Hf2MgO5 [Cmcm], Nb atom occupying a Hf lattice site by r2SCAN with HSE06 band edges -> trap level E_t − E_v (2−/3−) 6.45 eV, trap depth E_c − E_t (2−/3−) 0.00 eV
AuNiY2C [P4/mmm] by r2SCAN meta-GGA -> principal EFG component V_zz at the Au site -6.40 ×10²¹ V/m², gold electric field gradient (EFG) asymmetry parameter 0.00, absolute value of eQV_zz/h at the gold nucleus 84.7 MHz, max. NQR freq. (Au) 42.3 MHz
PdIrZr2 [Amm2], Mössbauer hyperfine parameters of 193Ir by r2SCAN meta-GGA -> nuclear quadrupole splitting of Ir 3.07 mm/s, principal EFG component V_zz at the Ir site 19.0 ×10²¹ V/m², iridium electric field gradient (EFG) asymmetry parameter 0.55
Cs2CrRhS4 [C2/c] by r2SCAN+rVV10 shifted to the HSE06 gap -> direct contribution to the absorption coefficient at 589 nm 17 per μm
Ba2YTaO6 [I4/m], F on O's site, site 8h at 0.24 0.29 0 by r2SCAN with HSE06 band edges (remark: further charges may be stable) -> FWHM at room temperature of the luminescence from hole capture by a centre of charge 0 0.58 eV
Al4PdIr3 [P4/mmm] by r2SCAN meta-GGA -> principal EFG component V_zz at the Pd site 0.38 ×10²¹ V/m²
Sr2CaO3 [P-3m1], Eu on Ca's site, in the growth that favours it most by r2SCAN with HSE06 band edges -> formation energy (E_F = E_g/2) -0.57 eV
Au6AgBa2Si [R-3m] by r2SCAN meta-GGA -> principal EFG component V_zz at the Au site -24.4 ×10²¹ V/m², gold electric field gradient (EFG) asymmetry parameter 0.07, absolute value of eQV_zz/h at the gold nucleus 323 MHz, max. NQR freq. (Au) 161 MHz